Simulation summary

According to PBE0-D3(BJ) on r2SCAN+rVV10 geometries, the reaction B-N + HF → B-F + H-N of one molecule with one B-N bond in sp²-bonded amorphous BN (bond selected as typical, B–N distance 1.42 Å, first shell of 3 N for the attacked B and 3 B for the leaving N, B–N–B angles involving the bond 102°, 115°) (remark: the same calculation in r2SCAN+rVV10 missed its lab check on reaction energies; the glass is a bond-switching model; the molecule splits at another bond first; the attacked bond doesn't fully break) has a reaction energy (from the free gas and the empty glass, negative if favourable) of -0.77 eV. According to r²SCAN, the C$_{Si}$–B$_{Si}$ center in alpha-quartz SiO$_{2}$ (lowest-energy configuration for each charge state) (remark: the supercell may bias an open shell's anisotropy; not checked against measurements) has a lowest principal value of the elastic dipole (positive if it expands the crystal) (charge 0) of -7.0 eV, a middle principal value of the elastic dipole (positive if it expands the crystal) (charge 0) of -0.2 eV and a highest principal value of the elastic dipole (positive if it expands the crystal) (charge 0) of 1.5 eV.